Computed values

crystal & space group & system & method & net magnetic moment μ [μ_B/atom] & observed \\
\hline
rhombohedral BiFeO3 & R3c & +2% biaxial strain in the (0001) plane & PBEsol & 0.00 & BiFeO3 (perovskite): saturation moment per atom = 0.01 μB (in a saturating field, 5 K, weak ferromagnetism of canted antiferromagnet, epitaxial film, SQUID magnetometry) \\
rutile MoO2 & - & - & SCAN & 0.67 & - \\
Mn-Fe compound MnFe & No. 221 & - & LDA & 1.44 & - \\
Ti-Co-Al compound TiCo2Al & No. 123 & -4.5% uniaxial strain along [001], other dimensions held & PBEsol & 0.13 & unstrained TiCo2Al (Heusler): saturation moment per atom = 0.185 μB \\